Simulation summary

r²SCAN+rVV10 gives tetragonal ZrO<sub>2</sub> (P42/nmc) with Ce on 6.25% of cation sites in a layer-by-layer filling of adjacent cation planes normal to the polar phase's b axis (no applied stress or strain, modeled with a Zr<sub>30</sub>Ce<sub>2</sub>O<sub>64</sub> cell) an effective coordination number of Ce of 7.7, an average length of bonds to Ce of 2.293 Å, an effective coordination number of Zr of 6.7, an average length of bonds to Zr of 2.158 Å, an effective coordination number of O of 3.4 and an average length of bonds to O of 2.166 Å.
r²SCAN+rVV10 predicts that polar orthorhombic (Pca21) HfO<sub>2</sub> with Ce on 6.25% of the cation sites (coherent with the (111) plane of the polar phase at -3% biaxial strain, in its own most stable orientation, one SQS supercell (Hf<sub>30</sub>Ce<sub>2</sub>O<sub>64</sub>)) has an effective coordination number of Ce of 6.7, an average length of bonds to Ce of 2.242 Å, an effective coordination number of Hf of 6.8, an average length of bonds to Hf of 2.111 Å, an effective coordination number of O of 3.4 and an average length of bonds to O of 2.116 Å.